| Crystal | Space group | Case | Method | Remark | Result | measured |
|---|---|---|---|---|---|---|
| rock-salt HfC | Fm-3m | (001) surface, 16.3 Å film | DFT (PBEsol) | doubtful: it includes the strain energy of another functional's geometry | surface energy 2.0 J/m^2 | HfC (phase not stated): mean surface energy 1.825 J/m² (1773 K, multiphase equilibrium) |
| strontium lanthanum gallate | I4mm | - | PBEsol+D3 | - | calculated width of the largest electronic gap close to EF 3.293 eV; calculated energy gap between occupied and unoccupied states 3.293 eV | - |
| Li4Cl3Br | C2/m | - | DFT (PBEsol) | without LO-TO splitting | highest-frequency Γ mode without LO–TO splitting 394 cm^-1 | - |
| Sc2Sb2Se4TeS | - | sheet | DFT (PBE) | doubtful | E_vac − E_CBM 3.8 eV | - |
| CuNi3Sn2 | - | (001) film, thickness ≈ 13 Å, indexed as {001} in the underlying tetragonal cell | DFT (PBE) | - | electronic DOS in a window of about ±0.2 eV centered on the Fermi energy 0.748 states/eV per atom | - |
| elemental rubidium | Im-3m | neutral O_i, 32 atoms per supercell, pure elements as reference | WC | doubtful: it includes the strain energy of another functional's geometry | E_form -2.9 eV | - |
| GaAlN2 | P3m1 | (11-20) slab, 6.3 Å thick | RPBE | doubtful: it includes the strain energy of another functional's geometry | surface energy 1.8 J/m^2 | - |
| CoFe | Cmme | (001) slab, 7.9 Å thick | DFT (PBEsol) | - | electron work function 4.9 eV | - |